rev-vdW-DF2 gives an ultrathin sheet of titanium diselenide a work function Φ of 5.47 eV. r2SCAN meta-GGA predicts that a sheet of Ti2Sn2MoSe10 has a work function Φ of 5.65 eV. HSE06 hybrid DFT predicts that an ultrathin sheet of zirconium pentatelluride (+0.75% biaxial strain in its plane) (remark: doubtful: the step to a band edge, which was taken from another method's bands, may not hold here) has a work function Φ of 4.47 eV. r²SCAN+rVV10 gives an ultrathin sheet of MoReS4 a work function Φ of 4.61 eV. DFT-LDA predicts that an ultrathin sheet of ordered Hf0.5Zr0.5NbSe4 (on the lattice of HfZrTi2Se8) has a work function Φ of 5.28 eV. DFT (PBE) predicts that an ultrathin sheet of FeTaSe4 (+3.6% uniaxial strain along a shortest lattice vector) has a work function Φ of 4.83 eV. HSE06 hybrid DFT gives a sheet of WMoTe4 (remark: doubtful: this k-mesh is coarse for a metal) a work function Φ of 4.59 eV. DFT (PBE) gives an ultrathin sheet of VAsCl (on the lattice of VAsBr) (remark: doubtful) a work function Φ of 5.02 eV. DFT-LDA gives a sheet of TaSnS4 (-1.2% biaxial strain in its plane) a work function Φ of 5.60 eV. DFT (PBEsol) gives a sheet of SnPtTe4 a work function Φ of 4.73 eV. DFT (PBEsol) gives a sheet of MoReS3Se (+1.5% uniaxial strain along a shortest lattice vector, other dimensions held) (remark: doubtful) a work function Φ of 4.56 eV. r2SCAN meta-GGA gives an ultrathin sheet of titanium oxybromide a work function Φ of 4.85 eV. DFT (PBE) gives an ultrathin sheet of InCr2FeO4Br4 (on the lattice of InCr2FeO4Cl4) a work function Φ of 5.59 eV. DFT (PBEsol) predicts that an ultrathin sheet of CoPd5Cl2 has a work function Φ of 5.43 eV. DFT-LDA gives an ultrathin sheet of NbWTe4 (+2% biaxial strain in its plane) a work function Φ of 5.24 eV. DFT (PBE) gives an ultrathin sheet of TiSSe (remark: doubtful) a work function Φ of 5.42 eV.